{"compound": "lithium fluoride (LiF)", "system": "at 10 GPa", "method": "GLLB-SC", "average electron effective mass [m_0]": 0.97}
{"compound": "tetragonal hafnium germanate (HfGeO4)", "space_group": "P-42_1m", "method": "GGA-PBEsol", "remark": "doubtful", "calculated electronic band gap [eV]": 2.51}
{"compound": "metallic silver (Ag)", "system": "at 3 GPa", "method": "GGA-PBEsol", "density of states within about 0.2 eV of the Fermi energy [states/eV per atom]": 0.259, "average band velocity magnitude at EF [10⁵ m/s]": 14.28, "isotropically averaged Drude plasma energy [eV]": 9.299, "ρ0λ averaged over transport directions [10⁻¹⁶ Ω m²]": 8.226, "lab value": "Ag (Fm-3m) at ambient pressure: plasma energy 9.2 eV (Drude fit with constant interband permittivity)"}
{"compound": "orthorhombic Co1 Mn1 Pd2", "space_group": "Pmmm", "system": "-0.5% uniaxial strain along [001]", "method": "GGA-PBE", "density of states within about 0.2 eV of the Fermi energy [states/eV per atom]": 0.810, "average band velocity magnitude at EF [10⁵ m/s]": 3.142, "spin polarization near the Fermi level [%]": -61.00, "maximum spin magnetic moment on a single atom [μ_B]": 3.612, "E_strained − E_unstrained [meV per atom]": 0.208, "tension-positive uniaxial stress [GPa]": -1.079}
{"compound": "Al3Co4", "space_group": "R-3m", "system": "on the lattice of Fe3Co4", "method": "DFT-LDA", "density of states within about 0.2 eV of the Fermi energy [states/eV per atom]": 0.877, "spin polarization near the Fermi level [%]": 3.69, "maximum spin magnetic moment on a single atom [μ_B]": 0.471}
{"compound": "monoclinic Pt1 Te4 Ti1", "space_group": "P2/m", "method": "PBE+D3(BJ)", "volume [A^3/atom]": 25.5}
{"compound": "calcite-type vanadium(III) borate", "method": "revTPSS", "maximum spin magnetic moment on a single atom [μ_B]": 1.877}
{"compound": "cubic Mn4 Ni3 Pd1", "space_group": "Im-3m", "system": "+3% biaxial strain in the (111) plane", "method": "DFT-LDA", "magnetization M [μB/atom]": 0.00}
{"compound": "diamond (carbon)", "system": "-0.5% uniaxial strain along [110]", "method": "GW (G0W0@PBE)", "calculated minimum direct band gap [eV]": 7.261, "lab value": "unstrained C (diamond, Fd-3m): smallest direct gap 7.3 eV (Γ25'v to Γ15c)"}
{"compound": "half-Heusler ScNiSb", "method": "DFT-LDA", "remark": "doubtful: the gap is so narrow that the bands may be inverted", "average electron effective mass [m_0]": 0.80}
{"compound": "PbSiGe2", "space_group": "R3m", "method": "PET-MAD-S 1.6 (machine-learned potential)", "B0 [GPa]": 55}
{"compound": "trigonal Pb9 Si4 Sn3", "space_group": "P3m1", "method": "GGA-PBEsol", "D_calc [g/cm3]": 7.180, "mean NN distance [angstrom]": 2.738, "a-axis lattice constant [angstrom]": 4.500, "unit cell dimension c [angstrom]": 30.77, "Pb-site bond length averaged over the 4 nearest neighbours [angstrom]": 2.884}
{"compound": "orthorhombic As2 In3 P1", "space_group": "Imm2", "method": "r²SCAN", "D_calc [g/cm3]": 5.278, "mean NN distance [angstrom]": 2.589, "a-axis lattice constant [angstrom]": 4.271, "b [angstrom]": 12.81, "unit cell dimension c [angstrom]": 6.038, "In-site bond length averaged over the 4 nearest neighbours [angstrom]": 2.616}
{"compound": "rhombohedral Cr1 Ga1 O3", "space_group": "R32", "system": "+1.5% biaxial strain in the (0001) plane", "method": "GGA-PBEsol", "magnetization M [μB/atom]": 0.00}
{"compound": "phenacite-type trigermanium tetranitride", "method": "PBE+D3(BJ)", "remark": "doubtful: it includes the strain energy of another functional's geometry", "formation enthalpy [eV per atom]": -0.08, "lab value": "Ge3N4 (phase not stated): formation enthalpy -0.0917 eV/atom (298 K)"}
{"compound": "orthorhombic Cs2 F3 H3 Pt1", "space_group": "Fmm2", "method": "GGA-PBEsol", "lowest optical phonon frequency at Γ (imaginary shown as negative) [cm-1]": 50.96, "mean electronic dielectric constant ε∞": 2.630, "static refractive index n(0) averaged over directions": 1.622}
{"compound": "Co2AlO4 spinel", "method": "GGA-PBEsol", "magnetization M [μB/atom]": 1.00}
{"compound": "monoclinic O4 Ti1 V1", "space_group": "Pc", "method": "GGA-PBEsol", "shortest Ti–neighbor distance in the first coordination shell [angstrom]": 1.853, "longest Ti–X distance (X = first-shell neighbor) [angstrom]": 2.112}
{"compound": "trigonal Mo1 N4 Nb2 Ti1", "space_group": "P3m1", "system": "+0.5% biaxial strain in the (11-20) plane", "method": "GGA-PBE", "density of states within about 0.2 eV of the Fermi energy [states/eV per atom]": 0.390, "E_strained − E_unstrained [meV per atom]": 0.976, "mean in-plane normal stress in the tension-positive convention [GPa]": 3.219}
{"compound": "monoclinic Bi1 Se4 V1", "space_group": "P2/m", "method": "DFT-LDA", "magnetization M [μB/atom]": 0.00}
{"compound": "monoclinic ordered CdMnSe0.5Te1.5", "space_group": "Cm", "system": "+1.5% biaxial strain in the (001) plane", "method": "SevenNet-0+D3(BJ) (machine-learned potential)", "volume [A^3/atom]": 31.2}
{"compound": "CdPbO2", "system": "sheet, +2% biaxial strain in its plane", "method": "GGA-PBE", "directionally averaged hole effective mass (harmonic mean) [m_0]": 0.552}
{"compound": "orthorhombic ordered Hf0.75Zr0.25O2", "space_group": "Pmm2", "system": "+2.4% biaxial strain in the (100) plane", "method": "HSE06@PBE", "calculated minimum direct band gap [eV]": 6.322}
{"compound": "monoclinic diantimony pentoxide (Sb2O5)", "space_group": "P2_1/c", "method": "HSE06@PBE", "calculated electronic band gap [eV]": 1.89, "lab value": "Sb2O5 (phase not stated): band gap 3.0 eV (anodic passive film on the metal)"}
{"compound": "B2 nickel monoaluminide", "space_group": "Pm-3m", "system": "+2% uniaxial strain along [111]", "method": "EAM (force field)", "lowest optical phonon frequency at Γ (imaginary shown as negative) [cm-1]": 299.4}
{"compound": "CsCl-type rubidium iodide", "system": "+1% biaxial strain in the (001) plane", "method": "GW (G0W0@PBE)", "calculated electronic band gap [eV]": 5.48, "lab value": "unstrained RbI (rocksalt, Fm-3m): band gap 6.1 eV"}
{"compound": "hexagonal ordered W0.5Mo0.5Se2", "space_group": "P-6m2", "system": "+3% biaxial strain in the (0001) plane", "method": "PBE+D3(BJ)", "volume [A^3/atom]": 20.8}
{"compound": "monoclinic Al1 Ga3 N6 Sc2", "space_group": "Cm", "system": "at 6 GPa", "method": "GGA-PBE", "a-axis lattice constant [angstrom]": 9.487, "b [angstrom]": 4.372, "unit cell dimension c [angstrom]": 6.051, "D_calc [g/cm3]": 5.729, "mean NN distance [angstrom]": 2.077, "shortest N–neighbor distance in the first coordination shell [angstrom]": 2.027}
{"compound": "AuGaTe2", "space_group": "P-3m1", "method": "r2SCAN+SOC", "calculated electronic band gap [eV]": 0.00}
{"compound": "monoclinic Cu3 O4 Ti1", "space_group": "P2/m", "system": "at 4.5 GPa", "method": "GGA-PBEsol", "volume [A^3/atom]": 10.9}
{"compound": "monoclinic ordered Ge0.5Si0.5O2", "space_group": "C2", "method": "GLLB-SC", "remark": "doubtful", "directionally averaged hole effective mass (harmonic mean) [m_0]": 5.173}
{"compound": "trigonal Al5 In1 N6", "space_group": "P3m1", "system": "+3.6% shear strain between [1-100] and [11-20]", "method": "GGA-PBEsol", "E_strained − E_unstrained [meV per atom]": 4.742, "stress in shear [GPa]": 3.750}